Simulation summary

Task: estimate the r2SCAN meta-GGA result for the (210) surface of CoNiB2 [P21/m] (no spin).
Answer: workfunction 5.27 eV

Task: estimate the r2SCAN meta-GGA result for the (311) facet of Hf3NZn3 [Fd-3m].
Answer: surface energy σ 2.06 J/m2

Task: estimate the the study of adsorption in HSE06 (starting from r2SCAN's structures) result for the (011) facet of tin(IV) oxide [P21/c] (slab: large).
Answer: HSE06 adsorption energy of OH 1.46 eV

Q: What does r2SCAN meta-GGA give for the (101) facet of Cu2MgSi2 [I4/mmm]?
A: The surface energy σ is 1.05 J/m2.

Task: estimate the r2SCAN meta-GGA result for the (01-12) facet of Al2Ge2Th [P-3m1].
Answer: workfunction 3.81 eV

Task: estimate the r2SCAN+U result for Ni4O8Ra [R-3m].
Answer: net magnetization 0.00 Bohr magnetons per atom

Task: estimate the r2SCAN meta-GGA result for the (11-1) facet of niobium(IV) oxide [P21/c].
Answer: surface energy σ 1.23 J/m2

Q: What does r2SCAN+U+rVV10 give for Cu3O6Sc [C2/m]?
A: The calculated smallest direct band-gap energy Eg,dir is 0.60 eV.

Task: estimate the learned potential, on a structure that it relaxed and DFT didn't result for the (001) facet of MnO4SnZn [P4122].
Answer: ML-potential ΔE_ads(NH3) on the ML-relaxed, not DFT-relaxed, structure -1.39 eV

Task: estimate the r2SCAN meta-GGA result for F20Ga9H10O10Tl [P-1].
Answer: EST (electron) 1.06 eV and self-trapped electron level depth 2.61 eV

Task: estimate the r2SCAN+rVV10 result for Al4Ga2Se12Zn3 [C2].
Answer: atomic volume 23.8 Å3/atom

Q: What does DD-r2SCANH with spin-orbit coupling give for AcClO4W [P21/c]?
A: The calculated Eg is 6.24 eV.

Task: estimate the r2SCAN meta-GGA result for Al3AuCu3GaO8 [R-3m].
Answer: atomic volume 10.4 Å3/atom

Q: What does BEEF-vdW, on RPBE's structures give for the (001) facet of BeCu4 [C2/m] (slab: large)?
A: The energy of adsorption Ead of chlorine at the BEEF-vdW level is -1.28 eV, the BEEF-vdW-computed energy of adsorption for OH is -0.24 eV and the difference in adsorption energies (Cl minus OH) at the BEEF-vdW level is -1.05 eV.

Task: estimate the HSE06 hybrid DFT result for AlO6Sc2Y [Cmc21].
Answer: calculated Eg 6.07 eV

Q: What does r2SCAN meta-GGA give for the (021) surface of Re5PtB [Cmcm]?
A: The surface energy σ is 3.02 J/m2.

Q: What does r2SCAN meta-GGA give for calcium metaborate [P63]?
A: The net magnetization is 0.00 Bohr magnetons per atom.

Q: What does r2SCAN meta-GGA give for C8Sc3Zr6 [R3]?
A: The atomic volume is 13.9 Å3/atom.

Task: estimate the r2SCAN meta-GGA result for Ca7F48Nb8Pb [R3m].
Answer: enthalpy of formation -3.54 eV per atom

Q: What does r2SCAN+rVV10 give for Mg2GaSbO6 [R3]?
A: The ρ is 5.42 g/cm³, the ΔE vs. competing phases is 28 meV atom⁻¹ and the cohesive energy is 5.01 eV per atom.

Q: What does BEEF-vdW, on RPBE's structures give for the (10-12) facet of AlCu3Zn2 [P-3m1] (slab: large)?
A: The energy of adsorption Ead of hydrogen at the BEEF-vdW level is 0.15 eV, the BEEF-vdW-computed energy of adsorption for CO is -0.46 eV and the difference in adsorption energies (H minus CO) at the BEEF-vdW level is 0.60 eV.

Task: estimate the r2SCAN meta-GGA result for NaO8P2Sb [C2/m].
Answer: shear elastic modulus 33 GPa and E-modulus 78 GPa

Task: estimate the r2SCAN meta-GGA result for AlB4V [P6/mmm].
Answer: enthalpy of formation -0.37 eV per atom

Task: estimate the r2SCAN meta-GGA result for Sc4Zr3N8 [R-3m].
Answer: net magnetization 0.00 Bohr magnetons per atom